First-principles data

4H-SiC(000$\bar{1}$) slab whose top C atoms each carry one H, after adsorbing 12.2 H per nm², 0.98 nm² surface cell | r2SCAN+rVV10 (remark: a rebuilt layer, which a real surface needn't reach; on the hexagonally stacked one of this polytype's two terraces) | mean Bader charge before the modification (surface C bonded to 1 H of the added atoms) -2.42 e | mean Bader charge after the modification (surface C bonded to 1 H of the added atoms) -1.70 e | mean length of the intact back bonds to Si before the modification (surface C bonded to 1 H of the added atoms) 1.877 Å | mean length of the intact back bonds to Si after the modification (surface C bonded to 1 H of the added atoms) 1.866 Å